DFT (r2SCAN) gives an O atom (bonded to 1 In and 2 Ga; 1.86 Å from the defect) at interstitial H (charge +1; as a hydroxyl; nearest metals Ga at 2.4 Å, Ga at 2.4 Å, Ga at 2.7 Å, In at 3.1 Å and Ga at 3.1 Å) in amorphous oxide with a metal composition of In:Ga:Zn = 1:4:1 (remark: such values missed their lab check; a learned potential made the glass) a ¹⁷O NMR quadrupolar coupling parameter C_Q of 4.30 MHz and a η (EFG) of 0.50.
LAK on r2SCAN geometries predicts that an O atom (bonded to 1 In and 2 Ga; 3.09 Å from the defect) at an O vacancy with one H 2.9 Å away (charge -1; as H on metal; the missing O was bonded to 4 Ga; the metals nearest to the vacant site are Ga at 1.4 Å, Ga at 1.5 Å, Ga at 2.4 Å, Ga at 3.5 Å and Ga at 3.8 Å) in a-InGaO (In:Ga = 1:5) (remark: such values missed their lab check; a learned potential made the glass; metals trap two of the electrons, and in HSE06 such forms are almost never as stable as charge +1) has a ¹⁷O NMR quadrupolar coupling parameter C_Q of 6.00 MHz.
DFT (r2SCAN) predicts that an O atom (bonded to 3 Ga; 2.82 Å from the defect) at an O vacancy holding one H (charge +1; as H on metal; the missing O was bonded to 3 Ga; nearest metals Ga at 1.9 Å, Ga at 2.2 Å, Ga at 2.2 Å, Ga at 3.2 Å and Ga at 3.4 Å) in Ga2O3 in the amorphous state (remark: such values missed their lab check; a learned potential made the glass) has a ¹⁷O NMR quadrupolar coupling parameter C_Q of 5.63 MHz and a η (EFG) of 0.40.
DFT (r2SCAN) predicts that an O atom (bonded to 1 In, 1 Ga and 2 Zn; 3.11 Å from the defect) at an O vacancy holding one H (charge -1; as H on metal; the missing O was bonded to 2 In and 1 Zn; nearest metals In at 1.5 Å, In at 1.8 Å, Zn at 2.1 Å, Ga at 3.3 Å and Zn at 3.5 Å) in low-density non-crystalline InGaZnO4 (mass density 5.24 g/cm³) (remark: such values missed their lab check; a learned potential made the glass; it may ionize in a larger cell; metals trap two of the electrons, and in HSE06 such forms are almost never as stable as charge +1) has a ¹⁷O NMR quadrupolar coupling parameter C_Q of 1.68 MHz and a η (EFG) of 0.57.
LAK on r2SCAN geometries predicts that an O atom (bonded to 2 In and 2 Zn; 3.01 Å from the defect) at an O vacancy holding one H (charge +1; as H on metal; the missing O was bonded to 3 In and 1 Ga; nearest metals Ga at 1.9 Å, In at 2.2 Å, In at 2.3 Å, In at 2.7 Å and Zn at 3.0 Å) in amorphous oxide with a metal composition of In:Ga:Zn = 3:1:2 (remark: such values missed their lab check; a learned potential made the glass) has a ¹⁷O NMR quadrupolar coupling parameter C_Q of 1.44 MHz.
HSE06 on r2SCAN geometries predicts that an O atom (bonded to 2 In and 2 Zn at 1.94 to 2.17 Å) in a-InZnO (In:Zn = 1:5) (quenched sample no. 4, free of defects) (remark: such values missed their lab check; a learned potential made the glass) has a ¹⁷O NMR quadrupolar coupling parameter C_Q of -1.19 MHz.
HSE06 on r2SCAN geometries gives an O atom (bonded to 3 In and 1 Zn; 3.46 Å from the defect) at an O vacancy holding two H (charge +2; as one H on metal and a hydroxyl; the missing O was bonded to 4 In; nearest metals In at 2.1 Å, In at 2.3 Å, In at 2.3 Å, In at 2.7 Å and Zn at 3.7 Å) in a-InZnO (In:Zn = 2:1) (remark: such values missed their lab check; a learned potential made the glass) a ¹⁷O NMR quadrupolar coupling parameter C_Q of 1.81 MHz.
HSE06 on r2SCAN geometries gives an O atom (bonded to 2 Ga and 2 Zn; 3.36 Å from the defect) at an O vacancy (charge 0; the missing O was bonded to 2 Ga and 1 Zn; nearest metals Zn at 1.5 Å, Ga at 1.9 Å, Ga at 2.4 Å, Zn at 3.2 Å and Zn at 3.4 Å) in amorphous Ga-Zn oxide (Ga:Zn = 1:2) (remark: such values missed their lab check; a learned potential made the glass; the sign means little, as η is near 1) a ¹⁷O NMR quadrupolar coupling parameter C_Q of 2.32 MHz.
HSE06 on r2SCAN geometries gives an O atom (bonded to 2 In and 1 Zn; 2.88 Å from the defect) at an O vacancy (charge 0; the missing O was bonded to 2 In and 1 Zn; nearest metals In at 1.2 Å, In at 2.1 Å, Zn at 2.2 Å, Zn at 3.1 Å and In at 3.4 Å) in a-InZnO (In:Zn = 5:1) (remark: such values missed their lab check; a learned potential made the glass; the sign means little, as η is near 1) a ¹⁷O NMR quadrupolar coupling parameter C_Q of -4.24 MHz.
HSE06 on r2SCAN geometries gives an O atom (bonded to 1 Ga and 3 Zn; 2.92 Å from the defect) at interstitial H (charge +1; as a hydroxyl; nearest metals Ga at 2.5 Å, In at 2.5 Å, Ga at 2.8 Å, Zn at 2.9 Å and In at 2.9 Å) in amorphous In-Ga-Zn oxide (In:Ga:Zn = 2:1:3) (remark: such values missed their lab check; a learned potential made the glass) a ¹⁷O NMR quadrupolar coupling parameter C_Q of -2.95 MHz.
LAK on r2SCAN geometries predicts that an O atom (bonded to 2 In and 1 Ga; 3.92 Å from the defect) at an O vacancy holding one H (charge -1; as H on metal; the missing O was bonded to 1 In, 1 Ga and 2 Zn; nearest metals Ga at 1.8 Å, Zn at 1.8 Å, In at 2.4 Å, Zn at 2.4 Å and Ga at 2.6 Å) in amorphous In-Ga-Zn oxide (In:Ga:Zn = 3:2:1) (remark: such values missed their lab check; a learned potential made the glass; it may ionize in a larger cell; metals trap two of the electrons, and in HSE06 such forms are almost never as stable as charge +1) has a ¹⁷O NMR quadrupolar coupling parameter C_Q of 3.44 MHz.
DFT (r2SCAN) predicts that an O atom (bonded to 1 In and 3 Zn; 3.49 Å from the defect) at an O vacancy (charge 0; the missing O was bonded to 2 In and 2 Zn; nearest metals In at 1.4 Å, Zn at 1.7 Å, In at 2.6 Å, Zn at 2.7 Å and Zn at 3.0 Å) in a-InZnO (In:Zn = 1:1) (remark: such values missed their lab check; a learned potential made the glass; it may ionize in a larger cell) has a ¹⁷O NMR quadrupolar coupling parameter C_Q of -3.32 MHz and a η (EFG) of 0.76.
DFT (r2SCAN) gives an O atom (neighbours Ga at 1.84 Å (which has 4 O), Ga at 2.05 Å (5 O), In at 2.21 Å (6 O), In at 2.43 Å (6 O); 2.68 Å from the defect) at an O vacancy (charge 0; the missing O was bonded to 1 In and 2 Ga; nearest metals Ga at 1.5 Å, In at 2.1 Å, Ga at 2.1 Å, In at 3.0 Å and In at 3.5 Å) in a-InGaO (In:Ga = 2:1) (remark: such values missed their lab check; a learned potential made the glass; the sign means little, as η is near 1) a ¹⁷O NMR quadrupolar coupling parameter C_Q of 3.66 MHz and a η (EFG) of 0.92.
HSE06 on r2SCAN geometries predicts that an O atom (bonded to 1 In, 1 Ga and 2 Zn; 3.49 Å from the defect) at interstitial H (charge +1; as a hydroxyl; nearest metals Zn at 2.4 Å, Zn at 2.4 Å, Zn at 2.4 Å, Zn at 2.6 Å and In at 2.7 Å) in amorphous oxide with a metal composition of In:Ga:Zn = 1:1:4 (remark: such values missed their lab check; a learned potential made the glass; includes a lasting rearrangement of the glass) has a ¹⁷O NMR quadrupolar coupling parameter C_Q of 1.16 MHz.
DFT (r2SCAN) gives an O atom (neighbours Ga at 1.86 Å (which has 3 O), Ga at 1.87 Å (4 O), Ga at 2.18 Å (4 O); 2.77 Å from the defect) at an O vacancy with one H 2.4 Å away (charge -1; as H on metal; the missing O was bonded to 2 Ga and 1 Zn; the metals nearest to the vacant site are Ga at 1.5 Å, Zn at 1.7 Å, Ga at 2.1 Å, Ga at 2.6 Å and Ga at 2.9 Å) in a-GaZnO (Ga:Zn = 5:1) (remark: such values missed their lab check; a learned potential made the glass; metals trap two of the electrons) a ¹⁷O NMR quadrupolar coupling parameter C_Q of 5.52 MHz and a η (EFG) of 0.80.
HSE06 on r2SCAN geometries gives an O atom (bonded to 2 In, 1 Ga and 1 Zn; 3.53 Å from the defect) at interstitial H (charge +1; as a hydroxyl; nearest metals In at 2.5 Å, Ga at 2.5 Å, Zn at 2.9 Å, In at 2.9 Å and In at 3.1 Å) in amorphous oxide with a metal composition of In:Ga:Zn = 5:1:3 (remark: such values missed their lab check; a learned potential made the glass; includes a lasting rearrangement of the glass) a ¹⁷O NMR quadrupolar coupling parameter C_Q of -3.11 MHz.
HSE06 on r2SCAN geometries gives an O atom (bonded to 1 In and 3 Zn; 3.28 Å from the defect) at an O vacancy holding one H (charge -1; as H on metal; the missing O was bonded to 5 Zn; nearest metals Zn at 1.8 Å, Zn at 1.9 Å, Zn at 2.1 Å, Zn at 2.2 Å and Zn at 2.3 Å) in a-InZnO (In:Zn = 1:2) (remark: such values missed their lab check; a learned potential made the glass; it may ionize in a larger cell; metals trap two of the electrons, and in HSE06 such forms are almost never as stable as charge +1) a ¹⁷O NMR quadrupolar coupling parameter C_Q of -1.47 MHz.
LAK on r2SCAN geometries gives an O atom (neighbours Ga at 1.86 Å (which has 5 O), Ga at 1.87 Å (4 O), Zn at 1.94 Å (3 O); 2.48 Å from the defect) at an O vacancy with one H 2.8 Å away (charge -1; as H on metal; the missing O was bonded to 2 Ga and 1 Zn; the metals nearest to the vacant site are Ga at 1.5 Å, Ga at 1.5 Å, Zn at 2.6 Å, Ga at 3.5 Å and Zn at 3.5 Å) in a-GaZnO (Ga:Zn = 2:1) (remark: such values missed their lab check; a learned potential made the glass; metals trap two of the electrons) a ¹⁷O NMR quadrupolar coupling parameter C_Q of 4.67 MHz and a η (EFG) of 0.61.
DFT (r2SCAN) gives an O atom (bonded to 1 In and 2 Ga; 3.29 Å from the defect) at an O vacancy (charge +2; the missing O was bonded to 2 In and 2 Ga; nearest metals Ga at 2.4 Å, In at 2.5 Å, Ga at 2.6 Å, In at 2.9 Å and In at 3.6 Å) in amorphous In-Ga-Zn oxide (In:Ga:Zn = 2:3:1) (remark: such values missed their lab check; a learned potential made the glass) a ¹⁷O NMR quadrupolar coupling parameter C_Q of 6.62 MHz and a η (EFG) of 0.25.
DFT (r2SCAN) gives an O atom (bonded to 3 In and 1 Zn; 3.00 Å from the defect) at an O vacancy with one H 2.5 Å away (charge -1; as H on metal; the missing O was bonded to 2 In and 2 Zn; the metals nearest to the vacant site are In at 1.6 Å, In at 1.9 Å, In at 2.5 Å, Zn at 2.5 Å and Zn at 2.8 Å) in amorphous In-Ga-Zn oxide (In:Ga:Zn = 5:1:6) (remark: such values missed their lab check; a learned potential made the glass; it may ionize in a larger cell; metals trap two of the electrons, and in HSE06 such forms are almost never as stable as charge +1; includes a lasting rearrangement of the glass; the sign means little, as η is near 1) a ¹⁷O NMR quadrupolar coupling parameter C_Q of 2.48 MHz and a η (EFG) of 0.94.
LAK on r2SCAN geometries predicts that an O atom (bonded to 3 Ga; 2.72 Å from the defect) at an O vacancy holding two H (charge 0; as two H on metals; the missing O was bonded to 2 Ga and 1 Zn; nearest metals Ga at 1.7 Å, Zn at 2.6 Å, Ga at 2.6 Å, Ga at 3.1 Å and Ga at 3.1 Å) in amorphous In-Ga-Zn oxide (In:Ga:Zn = 1:2:1) (remark: such values missed their lab check; a learned potential made the glass; includes a lasting rearrangement of the glass) has a ¹⁷O NMR quadrupolar coupling parameter C_Q of 5.40 MHz.
HSE06 on r2SCAN geometries predicts that an O atom (bonded to 3 In and 1 Zn at 1.97 to 2.17 Å) in amorphous In-Ga-Zn oxide (In:Ga:Zn = 4:1:1) (defect-free, quenched sample 6) (remark: such values missed their lab check; a learned potential made the glass) has a ¹⁷O NMR quadrupolar coupling parameter C_Q of 2.03 MHz.
LAK on r2SCAN geometries gives an O atom (bonded to 3 In; 3.83 Å from the defect) at an O vacancy (charge 0; the missing O was bonded to 4 In; nearest metals In at 1.8 Å, In at 1.9 Å, In at 2.3 Å, In at 2.8 Å and Zn at 3.8 Å) in amorphous oxide with a metal composition of In:Ga:Zn = 3:1:1 (remark: such values missed their lab check; a learned potential made the glass; the structure isn't a minimum in HSE06; includes a lasting rearrangement of the glass) a ¹⁷O NMR quadrupolar coupling parameter C_Q of 4.81 MHz.
LAK on r2SCAN geometries gives an O atom (bonded to 1 In and 2 Ga; 3.07 Å from the defect) at an O vacancy with one H 2.6 Å away (charge -1; as H on metal; the missing O was bonded to 2 In and 1 Ga; the metals nearest to the vacant site are Ga at 1.6 Å, In at 1.9 Å, In at 2.0 Å, Ga at 3.6 Å and In at 3.7 Å) in a-InGaO (In:Ga = 1:1) (remark: such values missed their lab check; a learned potential made the glass; metals trap two of the electrons, and in HSE06 such forms are almost never as stable as charge +1) a ¹⁷O NMR quadrupolar coupling parameter C_Q of 5.40 MHz.
HSE06 on r2SCAN geometries gives an O atom (bonded to 1 In and 3 Zn; 3.37 Å from the defect) at an O vacancy holding one H (charge -1; as H on metal; the missing O was bonded to 1 Ga and 3 Zn; nearest metals Ga at 1.8 Å, Zn at 2.0 Å, Zn at 2.0 Å, Zn at 2.6 Å and In at 3.3 Å) in amorphous In-Ga-Zn oxide (In:Ga:Zn = 1:3:6) (remark: such values missed their lab check; a learned potential made the glass; it may ionize in a larger cell; metals trap two of the electrons, and in HSE06 such forms are almost never as stable as charge +1; the sign means little, as η is near 1) a ¹⁷O NMR quadrupolar coupling parameter C_Q of -1.40 MHz.
HSE06 on r2SCAN geometries predicts that an O atom (bonded to 2 Ga and 1 Zn; 2.61 Å from the defect) at an O vacancy holding one H (charge +1; as H on metal; the missing O was bonded to 2 Ga and 1 Zn; nearest metals Ga at 1.6 Å, Ga at 2.0 Å, Zn at 2.5 Å, Zn at 3.1 Å and Zn at 3.3 Å) in a-GaZnO (Ga:Zn = 1:1) (remark: such values missed their lab check; a learned potential made the glass; the sign means little, as η is near 1) has a ¹⁷O NMR quadrupolar coupling parameter C_Q of 5.04 MHz.
LAK on r2SCAN geometries predicts that an O atom (bonded to 4 Zn; 3.11 Å from the defect) at interstitial H (charge +1; as a hydroxyl; nearest metals Zn at 2.5 Å, Zn at 2.5 Å, Ga at 2.7 Å, Zn at 2.9 Å and Zn at 3.3 Å) in a-GaZnO (Ga:Zn = 1:5) (remark: such values missed their lab check; a learned potential made the glass) has a ¹⁷O NMR quadrupolar coupling parameter C_Q of 2.83 MHz.
LAK on r2SCAN geometries gives an O atom (bonded to 1 In, 2 Ga and 1 Zn; 3.26 Å from the defect) at an O vacancy holding one H (charge +1; as H on metal; the missing O was bonded to 2 In, 1 Ga and 1 Zn; nearest metals In at 2.0 Å, Zn at 2.1 Å, In at 2.4 Å, Ga at 3.0 Å and Ga at 3.3 Å) in amorphous oxide with a metal composition of In:Ga:Zn = 1:3:2 (remark: such values missed their lab check; a learned potential made the glass; the sign means little, as η is near 1) a ¹⁷O NMR quadrupolar coupling parameter C_Q of -2.39 MHz.
DFT (r2SCAN) predicts that an O atom (bonded to 3 Ga; 2.59 Å from the defect) at an O vacancy with one H 3.4 Å away (charge +1; as H on metal; the missing O was bonded to 1 In and 3 Ga; the metals nearest to the vacant site are Ga at 1.8 Å, Ga at 2.0 Å, Ga at 2.2 Å, In at 2.7 Å and Ga at 3.3 Å) in a-InGaO (In:Ga = 1:2) (remark: such values missed their lab check; a learned potential made the glass; the sign means little, as η is near 1) has a ¹⁷O NMR quadrupolar coupling parameter C_Q of -4.31 MHz and a η (EFG) of 0.93.
HSE06 on r2SCAN geometries gives an O atom (bonded to 4 In; 2.99 Å from the defect) at an O vacancy (charge 0; the missing O was bonded to 4 In; nearest metals In at 2.0 Å, In at 2.1 Å, In at 2.3 Å, In at 2.8 Å and In at 3.4 Å) in In2O3 in the amorphous state (remark: such values missed their lab check; a learned potential made the glass; the structure isn't a minimum in HSE06; it may ionize in a larger cell) a ¹⁷O NMR quadrupolar coupling parameter C_Q of -2.57 MHz.
HSE06 on r2SCAN geometries gives an O atom (bonded to 4 In at 2.04 to 2.32 Å) in a-InGaO (In:Ga = 3:1) (quenched sample no. 8, free of defects) (remark: such values missed their lab check; a learned potential made the glass) a ¹⁷O NMR quadrupolar coupling parameter C_Q of -3.44 MHz.